Calculated properties

* KYBeF6 (P21/m), at 300 K: r²SCAN median free path (heat carriers) 2.5 nm, median lifetime (heat carriers) 1.1 ps
* iron(II) orthosilicate (R-3), at 600 K: r2SCAN+U median free path (heat carriers) 11 nm, median speed (heat carriers) 3.7 km/s, median lifetime (heat carriers) 2.7 ps
* PbFeGe3O7(OH)2·H2O (P21/m), at 300 K: r2SCAN+U median free path (heat carriers) 21 nm, median lifetime (heat carriers) 8.8 ps
* Ba2SrB6O12 (R-3c), at 300 K: r²SCAN median free path (heat carriers) 29 nm, median lifetime (heat carriers) 8.7 ps
* Ba2Sc2(B2O5)(BO3)2 (C2/c), at 300 K: r²SCAN median free path (heat carriers) 9.2 nm, median lifetime (heat carriers) 4.7 ps
* Fr2SrV4O12 (P4/mmm), at 300 K: r2SCAN+U median free path (heat carriers) 2.8 nm, median lifetime (heat carriers) 1.5 ps
* NaBS2O8 (P2/c), at 300 K: r²SCAN median free path (heat carriers) 3.3 nm, median lifetime (heat carriers) 1.6 ps
* Ba2(CN2)Cl2 (C2/m), at 300 K: r2SCAN+rVV10 median free path (heat carriers) 28 nm, median lifetime (heat carriers) 14 ps